Calculated properties

single Cr adatom on a MoTe2 monolayer by r2SCAN+rVV10 (remark: the program warned about an electronic state) -> shortest adatom–Te bond length at the global-minimum site 2.75 Å, adatom height at the lowest-energy site, relative to the outermost atom of the clean surface 1.78 Å, Bader partial charge at the energetically preferred site 0.49 e, size of the adatom's Hirshfeld spin moment at its lowest-energy binding site 4.81 μB